First-principles data

We ran r2SCAN on Li4FeN2 (space group Immm) (remark: doubtful) and found that its enthalpy of formation is -0.36 eV/atom.